First-principles data

At the BEEF-vdW on rev-vdW-DF2 geometries level, an ordered monolayer of the sulfonic acid C6H6O3S (R-SO3H → RSO3* + H*, R = phenyl, H* on a surface anion) on bare tetragonal SrTiO3(001), SrO-ended (remark: not checked against measurements; a small difference, which magnifies errors) shows a reaction energy per added molecule (on going from 2.20 to 3.30 per nm², negative if favourable) of -2.9 eV.
At the DLPNO-CCSD(T)/CBS//B3LYP-D4 plus ωB97M-V/SMD solvation level, the aqueous cleavage of the Si-C bond of Si(OH)2-CH2 in the ring Si(OH)2CH2(SiH2CH2) (a cluster model of SiC or SiCO) by F⁻ (1 M etchant, 3 more waters treated explicitly, associative channel) (remark: this method missed its lab check) shows a Gibbs energy of the reactant complex relative to the separated reactants (25 °C) of 22.0 kJ/mol, a Gibbs energy of the first transition state relative to the separated reactants (Si-F forms, 25 °C) of 53.8 kJ/mol, a Gibbs energy of the intermediate relative to the separated reactants (adduct, 25 °C) of 43.0 kJ/mol, a Gibbs energy of the second transition state relative to the separated reactants (Si-C breaks and H transfer, 25 °C) of 68.8 kJ/mol and a Gibbs energy of the product complex relative to the separated reactants (25 °C) of -133.8 kJ/mol.
At the r²SCAN+rVV10 level, a surface Si atom (bonded to 3 Co and 3 Si, and to Cl of the adsorbate; level with the adsorbate-free surface's top heavy atom) beside intact adsorbed WCl5 on bare CoSi2(111), ending in a Si-Co-Si trilayer (coverage 0.91 per nm²) (remark: may be in another magnetic state; at best metastable, as a reacted form is lower) shows a shortest bond length Si-Co of 2.27 Å, a longest bond length Si-Co of 2.29 Å, a shortest bond length Si-Si of 2.56 Å, a longest bond length Si-Si of 2.60 Å and a bond length Si-Cl (to the adsorbate) of 2.16 Å.
According to harmonic transition-state theory on r²SCAN+rVV10//rev-vdW-DF2, the reaction Mo(CH2CHCH2)Cp(CO)2* → Mo(CH2CCH2)Cp(CO)2* + H* on Mo(321) precovered with 10.8 H per nm² (lateral cell area: 1.67 nm²) (remark: the same calculation in rev-vdW-DF2 missed its lab check on clean surfaces' barriers; an adsorbate's ring lies on the surface, and has nearly left its metal; the barrier may be too low, as DFT didn't follow the whole path; may be too fast, as any rise to the separated fragments isn't counted) has a log10 of the forward rate constant in s⁻¹ (200 °C) of 11.3, a log10 of the forward rate constant in s⁻¹ (300 °C) of 11.7 and a log10 of the forward rate constant in s⁻¹ (400 °C) of 12.0.
According to r²SCAN on an unrelaxed geometry taken from a crystal, gaseous Zr(C16H29Si)(C7H7) (C16H29Si has SMILES Cc1c(C(C)C)c(C(C)C)c(C)[c-]1[Si](C)(C)C, C7H7 has SMILES C1=CC=C[CH-]C=C1) (from the crystal with space group Cmce, 4 formula units per primitive cell) has an energy of the S = 1 state relative to the S = 0 state of 179 kJ/mol.
At the r²SCAN level, an O atom (bonded to 3 Ga; 2.97 Å from the defect) at an O vacancy (charge +2; the missing O was bonded to 2 Ga and 1 Zn; nearest metals Ga at 1.8 Å, Zn at 2.3 Å, Ga at 2.4 Å, Ga at 3.1 Å and Ga at 3.1 Å) in amorphous gallium zinc oxide with an atomic Ga:Zn ratio of 2:1 (remark: such values missed their lab check; a learned potential made the glass) shows a quadrupole coupling C_Q of ¹⁷O of 5.63 MHz and a field-gradient asymmetry η of 0.08.
According to LAK on r²SCAN geometries, an O atom (bonded to 3 In and 1 Ga at 1.87 to 2.41 Å) in amorphous In-Ga-Zn oxide (In:Ga:Zn = 2:3:1) (defect-free, quenched sample 5) (remark: such values missed their lab check; a learned potential made the glass) has a quadrupole coupling C_Q of ¹⁷O of 3.62 MHz.
According to r²SCAN-D4//ωB97X-D3(BJ), the gas-phase protolysis SiHCl2OCH3 + CH3OH → SiHCl(OCH3)2 + HCl has a reaction enthalpy at 298 K of -16.6 kJ/mol.
According to r²SCAN, an ordered alloy with Zr on 1 of 16 Ru sites in Ru in P63/mmc (neutral Ru15Zr cell of symmetry P-6m2, in tension along [0001], other stresses relaxed) (remark: run without spin, though a magnetic state lies lower at the highest stress) has a strain energy (at 11.2% tensile strain) of 199.9 meV/atom, a strain energy (at 12.5% tensile strain) of 234.4 meV/atom and a strain energy (at 15% tensile strain) of 300.7 meV/atom.
At the r²SCAN+rVV10 level, the band of the symmetric Ge-H stretch of GeH2 bonded to two Ge (one mode per cell) at the reacting site after the step Ge2H6(g) → Ge2H5* + H* (at the two atoms of one dimer (bare Ge and bare Ge)) on clean Si(001)-2×1 (2.4 nm² cell) (remark: not checked against measurements; the product may have lower forms) shows an infrared intensity (per cell, field normal to the surface) of 18 km/mol.
At the GGA-PBEsol level, Na+In co-substituted ZnO in the zinc blende structure (cation site fractions: Na 8.33%, In 8.33%) (0 GPa, Zn₄₀Na₄In₄O₄₈ quasirandom supercell, single configuration) (remark: not checked against measurements) shows an energy relative to the wurtzite phase of 11.6 meV per formula unit.
According to rev-vdW-DF2, the band of the Hf-O stretch of O bonded to Hf and Mo (mixed with the antisymmetric Hf-O stretch of O bonded to three Hf and Mo; Mo-O stretch of O bonded to three Hf and Mo; one mode per cell) at the reacting site before the step O-H* + O-MoO2Cl* → (O)2MoO2* + HCl (earlier: MoO2Cl2 binds at O-H and loses Cl as HCl) on OH-covered monoclinic HfO₂(1̄11) (2.3 terminal OH nm⁻², 2.3 bridging OH nm⁻²) (A_cell = 1.3 nm²) (remark: other bonds also changed, which the equation doesn't show) has a mean length of the stretching bonds of 2.214 Å.
At the RPBE//rev-vdW-DF2 level, the Ni(CH₂CHCH₂)(CH₂CCH₂)–H bond-breaking step Ni(CH₂CHCH₂)₂* → Ni(CH₂CHCH₂)(CH₂CCH₂)* + H* on Si-terminated NiSi₂(111) with 5.2 CH₃ nm⁻² preadsorbed (lateral cell area: 1.15 nm²) (remark: the surface itself rearranges; the reactant is unbound in this method, so this means little) shows an activation barrier from the adsorbed reactant of 1.79 eV.
According to r²SCAN, an O atom (bonded to 1 Ga and 2 Zn; to 1 In, 1 Ga and 2 Zn without the defect; 1.82 Å from the defect) at interstitial H (charge -1; as a hydroxyl; nearest metals Zn at 2.6 Å, Zn at 2.6 Å, Zn at 2.6 Å, Ga at 2.7 Å and Zn at 2.7 Å) in a-In–Ga–Zn–O with cation ratio In:Ga:Zn = 1:3:6 (remark: such values missed their lab check; a learned potential made the glass; metals trap two of the electrons, and in HSE06 such forms are almost never as stable as charge +1; includes a lasting rearrangement of the glass) has a quadrupole coupling C_Q of ¹⁷O of 4.55 MHz and a field-gradient asymmetry η of 0.26.
According to TASK, H_i near the interfaces of the ZrO₂/SiO₂/Si(001) stack (1.3 Å into the amorphous SiO2 from interface 1, the upper (001) face of Si against SiO2, bonded to 1 O at charge +1, bonded to 1 Si at charge -1) (remark: one site in one model; one charge is only metastable; its rebonding leaves an atom further out short of a bond; the same calculation in HSE06 missed its lab check) has a transition level above valence band of Si (+1/0) of -0.38 eV.
At the RPBE//rev-vdW-DF2 level, the reaction CO2* → CO* + O* on Si-terminated tetragonal MoSi2(112) precovered with 12.1 O per nm² (1.24 nm² cell) (remark: the surface itself rearranges; the layer rearranges into a higher form than its reference, and a lower one may exist; the layer has a lower arrangement that the search missed; the barrier may be too high, as the path starts above the reactants' lowest state; may include a further rebuilding of the surface; the reactant is unbound in this method, so this means little) shows an activation barrier from the adsorbed reactant of 0.87 eV.